DFT results

tantalum tungsten molybdenum silicide (Ta2WMo2Si3) [C2/c], neutral W_Ta, relative to the pure elements, supercell of 32 atoms / r2SCAN / formation enthalpy 0.79 eV
Ca3Mg7Ag4 intermetallic [C2/m], neutral Mg_i, relative to the pure elements, supercell of 42 atoms / r2SCAN / formation enthalpy 0.71 eV
LuAg4 [C2/m], neutral Lu-on-Ag antisite, 30-atom cell, Ag-rich / HSE06 (remark: doubtful: it includes the strain energy of another functional's geometry) / formation enthalpy 1.89 eV
Ag4InBi intermetallic [F-43m], neutral Bi_Ag, relative to the pure elements, supercell of 24 atoms / r2SCAN / formation enthalpy 0.65 eV
Zr2Ta2WC5 [Cm], neutral Zr vacancy (site 1 of 2), 30-atom cell, from the pure elements / r2SCAN+rVV10 / formation enthalpy 5.53 eV
Sr3SSe2 [P-3m1], neutral S_i, relative to the pure elements, supercell of 24 atoms / r2SCAN / formation enthalpy 1.35 eV
barium scandium lead oxide (Ba2ScPbO6) [Fm-3m], neutral C_i, relative to the pure elements, supercell of 30 atoms / PET-MAD-S 1.6 (machine-learned potential) / formation enthalpy -3.46 eV
tantalum vanadium nitride (Ta3VN4) [P-6m2], neutral Ta_V, relative to the pure elements, supercell of 32 atoms / PBEsol / formation enthalpy -0.23 eV
Ga6AlAs6Sb [R3m], neutral As_Ga (site 3 of 6), relative to the pure elements, supercell of 42 atoms / r2SCAN (remark: doubtful: it includes the strain energy of another functional's geometry) / formation enthalpy 2.35 eV
SiBi3O7 [P6_3], neutral v_Si, relative to the pure elements, supercell of 44 atoms / LDA (remark: doubtful: it includes the strain energy of another functional's geometry) / formation enthalpy 12.05 eV
Sr2TeBr2 [R-3m], neutral H_i, relative to the pure elements, supercell of 35 atoms / MACE-MPA-0+D3(BJ) (machine-learned potential) / formation enthalpy 0.46 eV
V3Mn2Al2 intermetallic [R-3m], neutral Va_V (4-fold site), relative to the pure elements, supercell of 28 atoms / r2SCAN+rVV10 (remark: doubtful: the cells may be in different spin or electronic states, so their differences needn't come from the stated change) / formation enthalpy 1.39 eV
ordered PbS0.5Se0.375Te0.125 [P-1], neutral v_Se (site 2 of 2), relative to the pure elements, supercell of 32 atoms / HSE06 (remark: doubtful: it includes the strain energy of another functional's geometry) / formation enthalpy 2.54 eV
calcium manganese bromide (Ca2MnBr6), neutral v_Br (next to 3 Ca) in a sheet, relative to the pure elements, supercell of 27 atoms / r2SCAN+rVV10 (remark: doubtful: it includes the strain energy of another functional's geometry) / formation enthalpy 5.08 eV
lutetium rhodium germanide (Lu4Rh7Ge6) [Im-3m], neutral Rh_i, relative to the pure elements, supercell of 34 atoms / r2SCAN / formation enthalpy 2.58 eV
rubidium lanthanum thallium iodide (RbLaTl2I6) [R3], neutral v_Tl (site 2 of 2), relative to the pure elements, supercell of 30 atoms / r2SCAN+D3(BJ)-ATM (remark: doubtful: it includes the strain energy of another functional's geometry) / formation enthalpy 2.35 eV